DFT results

clean (0001) surface of ruthenium, surface Ru atom (bonded to 9 Ru, and to Al and C of the adsorbate; 0.1 Å above the adsorbate-free surface's top heavy atom; one of 2 alike) beside intact adsorbed AlMe2(OiPr), areal coverage of 0.99 per square nanometer
functional: r²SCAN+rVV10
remark: at best metastable, as a reacted form is lower
d_min(Ru–Ru): 2.61 Å
max. Ru-Ru bond distance: 2.85 Å
length of the Ru-Al bond to the adsorbed species: 2.53 Å
length of the Ru-C bond to the adsorbed species: 2.53 Å

amorphous Al2O3 with 7.2 OH per nm², Mo(CO)6 adsorbed on a full inhibitor layer of acetylacetone (enol) (bound by Hacac + OH* → C5H7O2* + H2O; 3.6 per nm²), 1.11 nm² cell
functional: transition-state theory on ωB97M-V//r²SCAN+rVV10
remark: not checked against measurements; one patch of a glass that a learned potential made; the slab has a lower form; with estimated vibrations
Arrhenius Ea for molecular desorption at 250 °C: 0.42 eV
log10 of the molecular desorption rate constant in s⁻¹ at 150 °C: 11.5
log10 of the molecular desorption rate constant in s⁻¹ at 250 °C: 12.4
log10 of the molecular desorption rate constant in s⁻¹ at 350 °C: 13.0

amorphous SiO2 surface bearing 4.1 OH groups per nm², tetrakis(dimethylamido)hafnium adsorbed on a full inhibitor layer of 1,2,4-triazole (bound by triazole + OH* → C2H2N3* + H2O; 3.4 per nm²), less one molecule per cell,, 1.45 nm² slab cell, gas phase at 10 Pa
functional: transition-state theory on rev-vdW-DF2//r²SCAN+rVV10
remark: not checked against measurements; one patch of a glass that a learned potential made; the slab has a lower form; with estimated vibrations
log10(equilibrium coverage) of the molecularly adsorbed species at 250 °C, as a fraction of sites and with reactions neglected: -10.0

Ni in Fm-3m, cubic, silver as a solute on the (111) face, unreconstructed vicinal (557) surface, A-type steps, terrace width 12.0 Å, one Ag per 7.3 Å of step length, relative to Ag substituting for a surface Ni atom at the terrace center
functional: DFT (PBEsol)
remark: not checked against measurements
substitutional site energy at a step-edge Ni position: -0.36 eV
site energy for substitution of a top-layer Ni atom at the foot of the step: 0.25 eV
site energy of the solute adsorbed at the step, with a bulk reservoir for the extra nickel atom: -0.34 eV
E_site (solute adatom on the terrace, μ_Ni = E_bulk per atom): 0.29 eV

gaseous SF2Br, name: bromodifluorosulfur
functional: ωB97M-V//ωB97X-D3(BJ)
proportion of S 3p character in the vertically ionised molecular orbital: 57 %
proportion of F 2p character in the vertically ionised molecular orbital: 23 %
proportion of Br 4p character in the vertically ionised molecular orbital: 18 %
r_rms (ionized orbital, vertical ionization): 1.6 Å

Mo5Si3 in I4/mcm, tetragonal, Cl substituting for Mo in an off-center position, Mo at the 16k position
functional: RPBE + defect scattering theory
remark: not checked against measurements
average residual resistivity per at.% over crystal directions, dilute limit: 49.6 μΩ cm per at.%

amorphous Al3O3N, one Ar atom, at one cell's lowest site, centred 2.14 Å from the nearest atom of the undisturbed glass, closest contact Ar to Al 2.49 Å, at rest
functional: r²SCAN+rVV10
remark: a learned potential made the glass; bonds of the glass change
harmonic wavenumber ν̃ of the highest-frequency guest mode in a rigid glass matrix: 310 cm^-1
2nd highest harmonic normal-mode frequency of the gas species with the glass network fixed: 230 cm^-1
3rd highest harmonic frequency of the guest (host atoms fixed): 100 cm^-1

aqueous cleavage of the In-O bond of In(OH)2(H2O)-OZn(OH)(H2O)2 (a cluster model of an oxide of In, Ga, Zn or Sn, such as IGZO or ITO) by H2O2 (keeping its O-O bond), extra explicit waters: 3, etchant: 1 M, path: new group binds to the metal first
functional: ωB97M-V/SMD//B3LYP-D4
remark: this method missed its lab check; the change with temperature is unreliable; the metal has fewer neighbors than in many solids, so may react far more easily than its film; the metal may hold too few waters; ωB97M-V's barriers on metals are below measured ones; forms with a further bridge, which can be much lower, were left out
ΔG‡(80 °C, largest rise from reactants or any earlier minimum): 49.6 kJ mol⁻¹
log10(k_Eyring/s⁻¹) per bond at 80 °C with 1 mol/L etchant: 5.5

bare tungsten(110), MoCl5 adsorbed on a full inhibitor layer of C6H6 (bound by C6H6 → C6H5* + ½ H2; 2.7 per nm²), slab cell with a surface area of 1.48 nm²
functional: transition-state theory on optB88-vdW//r²SCAN+rVV10
remark: not checked against measurements; each molecule is taken to wait as the bound ion; it binds more strongly between the inhibitors; the adsorbed precursor is ionized, so this holds only at about one per cell; with estimated vibrations
Arrhenius Ea for molecular desorption at 400 °C: 1.55 eV
log10 of the molecular desorption rate constant in s⁻¹ at 250 °C: 1.9
log10 of the molecular desorption rate constant in s⁻¹ at 400 °C: 5.3
log10 of the molecular desorption rate constant in s⁻¹ at 550 °C: 7.3

a-InGaZnO4 (cooling rate 3 K/ps), O atom (of a hydroxyl; neighbours Ga at 1.94 Å (which has 4 O), In at 2.29 Å (5 O), In at 2.59 Å (6 O); H at 0.976 Å; 0.98 Å from the defect) at an O vacancy holding two H (charge +2; as one H on metal and a hydroxyl; the missing O was bonded to 2 In, 1 Ga and 1 Zn; nearest metals Ga at 1.9 Å, Zn at 2.1 Å, In at 2.3 Å, In at 2.5 Å and Zn at 3.3 Å)
functional: r²SCAN ΔSCF
remark: a learned potential made the glass; without the cell's charged background, about 0.2 eV higher per unit of positive charge
O 1s XPS binding energy shift vs. the mean over O atoms in the defect-free film: 1.95 eV

aqueous cleavage of the Si-O bond of SiF2-O in the ring SiF2O(SiH2O)3 (a cluster model of SiO2) by F⁻, plus 3 explicit H2O, etchant conc. 1 M, proceeding associatively
functional: ωB97M-V/C-PCM//B3LYP-D4
remark: this method missed its lab check; the change with temperature is unreliable
log10(k_Eyring/s⁻¹) per bond at 80 °C with 1 mol/L etchant: 4.4

chlorine-covered silicon (001)-2×1 surface with its in-plane lattice parameter changed by +3.0%, reaction SiCl2(g) + Cl* → SiCl3* (insertion in a surface bond) at a surface Si atom, lateral cell area of 2.51 nm²
functional: transition-state theory on HSE06-D3(BJ)//r²SCAN+rVV10
remark: not checked against measurements
lg(r/s⁻¹) per free surface site, gas → TS, 1 Torr, 400 °C: 1.3
lg(r/s⁻¹) per free surface site, gas → TS, 1 Torr, 600 °C: 1.3
lg(r/s⁻¹) per free surface site, gas → TS, 1 Torr, 800 °C: 1.4
lg(r/s⁻¹) per free surface site, gas → TS, 1 Torr, 1000 °C: 1.5
log10 of the rate constant in s⁻¹ from the adsorbed state at 400 °C: 9.6
log10 of the rate constant in s⁻¹ from the adsorbed state at 600 °C: 10.0

F adatom layer on HfN(100) terminated by both Hf and N atoms, lateral cell area: 1.03 nm²
functional: rev-vdW-DF2
remark: the program warned about an electronic state
φ (coverage 1.0 nm⁻²): 3.30 eV
mean atoms-in-molecules (Bader) net charge per adsorbate at 1.0 per square nanometre: -0.74 e
φ (coverage 3.9 nm⁻²): 4.88 eV
mean atoms-in-molecules (Bader) net charge per adsorbate at 3.9 per square nanometre: -0.71 e
φ (coverage 5.8 nm⁻²): 5.79 eV
mean atoms-in-molecules (Bader) net charge per adsorbate at 5.8 per square nanometre: -0.68 e

the gas-phase ion-pair formation e⁻ + RhCp(CO)(NMe3) → RhCp(NMe3)⁻ + CO⁺ + e⁻
functional: r²SCAN-D4//ωB97X-D3(BJ)
remark: not checked against measurements; the double hybrid and the other functionals disagree; a ground state's spin is unsure
thermochemical threshold at 0 K: 16.29 eV

Cu in Fm-3m, cubic, substitutional iridium impurity
functional: optB86b-vdW on r²SCAN geometries
remark: not checked against measurements
dissolution energy of Ir, referenced to bulk Ir: 0.34 eV

gas-phase dissociative ionization e⁻ + ZnH(NEtMe) → ZnH + NEtMe⁺ (rearranged) + 2 e⁻
functional: CCSD(T)//ωB97X-D3(BJ)
remark: not checked against measurements
thermochemical threshold at 0 K: 8.49 eV